r2SCAN+rVV10 predicts that Cmcm ZrGe2(010) on Fd-3m ZrW2(100) has an ideal work of separation (W_sep) of 4.42 J/m^2, a shortest nearest-neighbour distance across the interface of 2.55 Å and a contact potential difference Φ(ZrGe2) − Φ(ZrW2) of 0.11 eV. r2SCAN+rVV10 gives a film of W(110) on SrHfO3(001) (remark: this method failed a lab check: a work of adhesion's change between two substrates) a separation work of 1.90 J/m^2, a W_ad (capped at 2γ_metal) of 1.90 J/m^2 and a contact angle (CA) of 121 degrees. r2SCAN+rVV10 gives Cmcm DyCl3(001) on Pnnm OsSb2(010) an ideal work of separation (W_sep) of 0.48 J/m^2, a shortest nearest-neighbour distance across the interface of 2.55 Å and a potential step due to the interface dipole of 0.30 eV. r2SCAN+rVV10 predicts that a cubic InSb(110)/cubic ZnS(110) stack has an ideal work of separation (W_sep) of 0.25 J/m^2, a shortest nearest-neighbour distance across the interface of 2.57 Å and a potential step due to the interface dipole of -0.25 eV.